Calculated properties

- ScZrIn (space group P63/mmc): HSE06 density of states within about 0.4 eV of the Fermi level 0.968 states/eV per atom
- Pd6Sn2Te (space group P-62m), neutral Pd vacancy (12-fold site), 27-atom cell: r²SCAN density of states within about 0.4 eV of the Fermi level 0.370 states/eV per atom
- La2Cu4Zn3Ga (space group P-4m2), neutral Ga interstitial, 30-atom cell: r²SCAN density of states within about 0.4 eV of the Fermi level 0.520 states/eV per atom
- La3Ru2Zn9 (space group C2/m), neutral La interstitial, 28-atom cell: HISS density of states within about 0.4 eV of the Fermi level 0.510 states/eV per atom
- Zr-Pt compound Zr3Pt5 (space group P4/mmm): SOGGA density of states within about 0.4 eV of the Fermi level 0.468 states/eV per atom
- Sc-Zr-Ag compound Sc2Zr2Ag (space group I4/mmm), neutral missing Zr atom (V_Zr), 25-atom cell: HSE12s density of states within about 0.4 eV of the Fermi level 0.975 states/eV per atom
- La-Ag-Ga-Al compound LaAgGa2Al (space group I-4m2), neutral Ag self-interstitial (Ag_i), 25-atom cell: r²SCAN-L density of states within about 0.4 eV of the Fermi level 0.268 states/eV per atom
- ordered CaIrGa0.5Al0.5 (space group C2/c): r²SCAN+SOC density of states within about 0.4 eV of the Fermi level 0.392 states/eV per atom
- Mn4Co4SiGe3 (space group Pm): PBEsol (remark: doubtful: the average over energy may be far from the value at the Fermi level itself, and can even change the other way) density of states within about 0.4 eV of the Fermi level 0.655 states/eV per atom
- Ba-Sr-Ca compound BaSr2Ca3 (space group P4/mmm): r²SCAN+SOC density of states within about 0.4 eV of the Fermi level 1.408 states/eV per atom
- WC-type BRu, Sb dopant on a Ru site (Sb_Ru), 1 in 18: r²SCAN density of states within about 0.4 eV of the Fermi level 0.272 states/eV per atom
- tantalum vanadium silicide (Ta5VSi2) (space group P-4m2): PBEsol density of states within about 0.4 eV of the Fermi level 1.004 states/eV per atom, shear modulus (Hill average) 81.39 GPa, Young's modulus (Hill average) 216.1 GPa, highest zone-centre vibration of the computed cell 295.9 cm⁻¹, Poisson's ratio (Hill average) 0.327, longitudinal speed of sound in a polycrystal 4.876 km/s
- Pt-Ga-Al compound PtGaAl4 (space group I41/amd): r²SCAN+SOC density of states within about 0.4 eV of the Fermi level 0.212 states/eV per atom
- PtZn7 (space group Fm-3m), Ni substituting for Pt, 1 in 4: GAM density of states within about 0.4 eV of the Fermi level 0.262 states/eV per atom
- zirconium chromium aluminum carbide (Zr3CrAl2C2) (space group P3m1): PBEsol density of states within about 0.4 eV of the Fermi level 0.522 states/eV per atom, spin polarisation near the Fermi level 4.52 %, largest spin moment on one atom 1.119 μB
- WTi2Si2C5 (space group R3m), Ge substituting for C (site 3 of 5), 1 in 20: rMS-RPBEl density of states within about 0.4 eV of the Fermi level 0.310 states/eV per atom
- hafnium zirconium cobalt silicide (HfZrCoSi2) (space group C2/m), neutral antisite Co on the Hf sublattice (Co_Hf), 30-atom cell: r²SCAN+rVV10 (remark: doubtful: the cells may be in different spin or electronic states, so their differences needn't come from the stated change) density of states within about 0.4 eV of the Fermi level 0.498 states/eV per atom
- GeScSe (space group P4/nmm): LDA density of states within about 0.4 eV of the Fermi level 0.412 states/eV per atom, shear modulus (Hill average) 59.52 GPa, Young's modulus (Hill average) 146.8 GPa, elastic constant C11 190.7 GPa, elastic constant C12 58.45 GPa, elastic constant C13 46.84 GPa
- Mg-Pd-Sn compound Mg2Pd3Sn2 (space group R3m), neutral missing Sn atom (V_Sn) (11-fold site), 28-atom cell: mBEEF density of states within about 0.4 eV of the Fermi level 0.320 states/eV per atom
- Ca-Au-Zn compound CaAu6Zn6 (space group C2/m), Ga dopant on a Zn site (Ga_Zn) (site 2 of 2), 1 in 12: PBEsol density of states within about 0.4 eV of the Fermi level 0.283 states/eV per atom
- moncheite (PtTe2): optB88-vdW density of states within about 0.4 eV of the Fermi level 0.374 states/eV per atom
- Fe3Al (space group Fm-3m), Nb substituting for Fe (next to 4 Al and 4 Fe), 1 in 24: r²SCAN density of states within about 0.4 eV of the Fermi level 0.734 states/eV per atom, spin polarisation near the Fermi level -52.21 %, net spin moment of the cell 52.62 μB, largest spin moment on one atom 2.581 μB
- Mn-Fe-Ni compound MnFe2Ni3 (space group P4/mmm), Cu dopant on a Ni site (Cu_Ni) (site 3 of 4), 16.7% Cu: HSE12s (remark: doubtful: the run may have ended in a false, metastable or unconverged electronic or spin state) density of states within about 0.4 eV of the Fermi level 0.363 states/eV per atom, spin polarisation near the Fermi level -51.47 %, net spin moment of the cell 25.02 μB
- GaIn5Se2Te4 (space group P3m1), Pb dopant on an In site (Pb_In) (site 4 of 5), 1 in 15: rev-vdW-DF2 density of states within about 0.4 eV of the Fermi level 0.428 states/eV per atom